Task: estimate the DFT (r2SCAN) result for a Ga atom (bonded to 4 O; 3.37 Å from the defect) at an O vacancy (charge +2; the missing O was bonded to 2 Ga and 1 Zn; nearest metals Ga at 1.9 Å, Zn at 2.1 Å, Ga at 2.6 Å, Ga at 3.4 Å and Ga at 3.4 Å) in amorphous In-Ga-Zn-O (In:Ga:Zn = 1:4:1) (remark: such values missed their lab check; a learned potential made the glass; includes a lasting rearrangement of the glass; the sign means little, as η is near 1).
Answer: quadrupole coupling C_Q of ⁷¹Ga 10.0 MHz and field-gradient asymmetry η 0.91

Q: What does ωB97X-D3(BJ) give for the reactant complex of the gas-phase protolysis MoOF4 + H2O2 → MoO(OOH)F3 + HF (singlet)?
A: The H-F distance (bond that the reaction forms) is 1.97 Å and the H-F Mayer bond order (bond that the reaction forms) is 0.03.

Q: What does r2SCAN-D4/SMD//B3LYP-D4 with 12 explicit outer waters give for the reaction of [Sn(C2O4)(OH)2(H2O)2] with C2H2O4 in water to give [Sn(C2O4)2(H2O)2] and 2 H2O (ligand, in any protonation state: oxalate) (remark: not checked against measurements, and ωB97M-V/SMD's mean absolute error on binding constants is 2.5 log units)?
A: The log10 of the equilibrium constant at 25 °C is 3.6.

Q: What does r2SCAN+rVV10//rev-vdW-DF2 give for the reaction Al(C2H5)(EtCp)* → Al(C2H5)* + (EtCp)* on Al-terminated NiAl(100) (remark: this method puts whole depositions too far uphill; an adsorbate's ring lies on the surface, and has nearly left its metal)?
A: The reaction energy (each species adsorbed separately) is -1.35 eV.

Task: estimate the B3LYP-D4/C-PCM result for the second intermediate in the aqueous cleavage of the Si-Si bond of SiH(OSiH3)2-SiH3 (a cluster model of silicon's native oxide) by F⁻ with NH4⁺ (3 further explicit waters, etchant at 1 mol/L, its parts already together, associative path; at this point: with the bond broken and a new group on the center).
Answer: Si-Si distance (bond to the leaving group) 3.805 Å, Si-F distance (new bond) 1.618 Å and angle between the new bond and the bond to the leaving group 161 degrees

Q: What does r2SCAN ΔSCF give for an O atom (neighbours Zn at 1.98 Å (which has 4 O), Zn at 2.02 Å (4 O), In at 2.18 Å (5 O), In at 2.34 Å (5 O); 2.62 Å from the defect) at an O vacancy holding one H (charge +1; as H on metal; the missing O was bonded to 2 In and 1 Zn; nearest metals Zn at 2.0 Å, In at 2.1 Å, In at 2.5 Å, Zn at 2.8 Å and Zn at 3.2 Å) in amorphous In-Zn oxide (In:Zn = 1:5) (remark: not checked against measurements; a learned potential made the glass; without the cell's charged background, about 0.2 eV higher per unit of positive charge)?
A: The core-level O 1s binding-energy shift (relative to its element's mean in the defect-free film) is -0.13 eV.

Task: estimate the DFT (r2SCAN) result for an H atom (neighbours Ga at 1.67 Å (which has 4 O), Ga at 1.85 Å (4 O); nearest O at 2.60 and 2.62 Å; H at 2.13 Å) at an O vacancy holding two H (charge 0; as two H on metals; the missing O was bonded to 3 Ga; nearest metals Ga at 1.9 Å, Ga at 1.9 Å, Ga at 2.1 Å, Ga at 3.1 Å and Ga at 3.6 Å) in amorphous indium-gallium oxide (1:5 In:Ga) (remark: such values missed their lab check, which had only other elements; a learned potential made the glass).
Answer: quadrupole coupling C_Q of ²H 0.066 MHz and field-gradient asymmetry η 0.27

Task: estimate the r2SCAN ΔSCF on HSE06 geometries result for a Si atom (bonded to 4 O at 1.53 to 1.68 Å; 1.5 Å from the defect's centre; 4.0 Å into the amorphous SiO2 from the interface) at an O dangling bond (backed by one Si) (charge -1; 5.4 Å into the amorphous SiO2 from the interface) in a stack of SiO2/Si(001) under 1.5% biaxial compressive strain (remark: atoms' shifts narrowly missed their lab check; one small model of the interface; the frozen core made Si's shifts 12% too large in test molecules; includes this model's interface dipole).
Answer: core-level Si 2p binding-energy shift (relative to the mean line inside the Si without the defect) 1.16 eV

Task: estimate the harmonic transition-state theory on r2SCAN+rVV10//rev-vdW-DF2 result for *CHCHCHCHCH + *O → *CHCHCHCHC + *OH on Pt(111) (remark: the same calculation in rev-vdW-DF2 missed its lab check on barriers).
Answer: log10 of the forward rate constant in s⁻¹ (200 °C, per site at unit coverages) -0.6, log10 of the forward rate constant in s⁻¹ (300 °C, per site at unit coverages) 1.9, log10 of the forward rate constant in s⁻¹ (400 °C, per site at unit coverages) 3.6 and log10 of the backward rate constant in s⁻¹ (300 °C, per site at unit coverages) 0.5

Task: estimate the DFT (r2SCAN) result for tantalum trialuminide (space group I4/mmm) (D0₂₂ lattice strained normal to the (001) plane, in-plane lattice parameters held fixed) (remark: not checked against measurements; in r2SCAN an instability sets in before the peak).
Answer: ideal strength in uniaxial strain (first peak of the true stress) 32.6 GPa, engineering tensile strain at the peak stress 24 % and ratio of the ideal strength to the longitudinal modulus 0.108

Q: What does rev-vdW-DF2 give for SiCl4 adsorbed on Si-terminated IrSi(011) (axes b < a < c) precovered with 2.5 CH2CHCH2 per nm² (in-plane cell area 1.57 nm²)?
A: The Cl-Si bond length within the adsorbate is 2.04 Å.

Task: estimate the DFT (r2SCAN) result for Ta incorporated on the Mo sublattice in Mo3Al (space group Pm-3n) (Δμ_i ≤ 0 and vacancy E_f ≥ 0 as the only bounds on the rich limits, no limits from other compounds) (remark: not checked against measurements).
Answer: solution energy (Mo-rich, Ta from bulk Ta) -0.16 eV and solution energy (Al-rich, Ta from bulk Ta) -0.50 eV